Simulation summary

[r2SCAN] Pt₂AsTe (space group P6̄m2, hexagonal): theoretical band gap including spin-orbit coupling = 0.00 eV
[r²SCAN+rVV10] PaHBr2 (space group R3m): theoretical band gap including spin-orbit coupling = 0.00 eV